Calculated properties

Formula & Symmetry & Case & Method & Remark & Result & experiment \\
\hline
Mg3Nb6O11 & P-3m1 & -2.25% biaxial strain in the (0001) plane & DFT-HSE06 & - & lattice strain perpendicular to the (0001) planes 1.707 % & - \\
Xe & P63/mmc & -3.6% biaxial strain in the (0001) plane & HSE06+D3 & - & lattice strain perpendicular to the (0001) planes 1.482 % & - \\
CaMg & Pm-3m & - & SevenNet-0 (machine-learned potential) & - & mean atomic volume 31 A^3/atom & - \\
SrMgO4 & C2 & +1.5% biaxial strain in the (100) plane & DFT-HSE06 & - & largest O–ligand distance in the first coordination shell 1.477 Å; lattice strain perpendicular to the (100) planes -1.061 % & - \\
Zr2MoSi2 & C2/m & - & DFT-r2SCAN & - & enthalpy of formation -0.7 eV/atom & - \\
W3Ge4 & I4/mmm & - & DFT-PBEsol & - & G_H 151.6 GPa; E_VRH 366.2 GPa; elastic stiffness constant C11 340.7 GPa; elastic stiffness constant C12 159.2 GPa; elastic stiffness constant C13 127.0 GPa; elastic stiffness constant C33 369.6 GPa & - \\
CrFe4Ni3 & C2 & - & DFT-r2SCAN & doubtful & magnetic moment per atom 1.2 μ_B/atom & - \\
Ca2CdO2I2 & C2/m & - & DFT (LDA) & without LO-TO splitting & highest optical phonon frequency at Γ 534 1/cm & - \\
Li2ZnTi3O8 & P213 & +0.8% biaxial strain in the (001) plane & DFT-r2SCAN & - & density 3.977 g/cc; mean NN distance 1.920 Å; shortest Ti–neighbor distance in the first coordination shell 1.858 Å; largest Ti–ligand distance in the first coordination shell 2.082 Å; lattice strain perpendicular to the (001) planes -0.834 % & unstrained Li2ZnTi3O8 (ordered spinel, P4332): density = 3.97 g/cm³ (X-ray density) \\
LaRuSi2 & Cmcm & on the lattice of LaFeSi2 & DFT-HSE06 & - & N(E) within ~0.2 eV of E_F 0.374 states/eV per atom & - \\
Pb4Sn2Se5Te & P3m1 & - & DFT-PBEsol & - & mean atomic volume 28 A^3/atom & - \\
SrBiSeS & R3m & - & WC & - & mean atomic volume 28 A^3/atom & - \\
MgTiRh4Zn2 & P4/mmm & - & PET-OMAD-S (machine-learned potential) & - & enthalpy of formation -0.6 eV/atom & - \\
NiIr2Cu5 & Pmmm & on the lattice of NiAg2Cu5 & DFT-PBEsol & - & N(E) within ~0.2 eV of E_F 1.068 states/eV per atom & - \\
VFeCoNi & Pmmm & - & DFT-r2SCAN & doubtful & lowest zone-center optical phonon frequency (negative if imaginary) 200.0 1/cm & - \\
KZn4P3 & R-3m & - & PBEsol+D3(BJ) & - & bulk modulus K 65 GPa & - \\
CuAl8 & I4/mmm & - & LDA+SOC & - & calculated VBM–CBM gap 0.0 eV & - \\
CdPt2Al & P4/mmm & - & DFT-PBEsol & - & elastic stiffness constant C13 155.0 GPa; elastic stiffness constant C33 227.7 GPa; elastic stiffness constant C44 59.66 GPa; VRH Poisson's ratio 0.362; longitudinal wave velocity of the polycrystalline aggregate 4.191 km s⁻¹; v_t (polycrystal) 1.949 km s⁻¹ & - \\
SrHOBr & P63mc & - & MACE-MPA-0 (machine-learned potential) & - & mean atomic volume 21 A^3/atom & - \\
wurtzite InN & P63mc & +2.25% shear strain between [1-100] and [11-20] & B3LYP & - & calculated VBM–CBM gap 0.9 eV & unstrained InN (wurtzite, P63mc): band gap = 0.7 eV (298 K, approximate) \\
B19 MoPt & - & -1.5% biaxial strain in the (001) plane & mBEEF & - & mean atomic volume 14 A^3/atom & - \\
K2CdGeSe4 & I-4 & - & MS-B86bl & doubtful: it includes the strain energy of another functional's geometry & enthalpy of formation -0.8 eV/atom & - \\
Zr4Cu4Si3Ge & Pm & - & PET-OMat-S (machine-learned potential) & - & lowest zone-center optical phonon frequency (negative if imaginary) 95.79 1/cm & - \\
ScZrTaO6 & P42nm & at 20 GPa & DD-RSH-CAM & - & calculated direct band gap 6.201 eV & - \\